Calculated properties

[DFT-HSE06] amorphous La2O3, Sc on La's site, mean over sites (remark: this method missed its lab check; a learned potential made the glass): vertical level position in the gap measured from E_V, charge change +1 to 0 = 2.18 eV, vertical trap depth below the conduction band edge for q = +1 → 0 = 2.58 eV
[DFT-HSE06] a-O0.6364Zr0.1818Al0.1818, O-site Si, mean over sites (remark: this method missed its lab check; a learned potential made the glass; only 1 of 6 sites gave a value): vertical level position in the gap measured from E_V, charge change +2 to +1 = 4.66 eV, vertical trap depth below the conduction band edge for q = +2 → +1 = 0.40 eV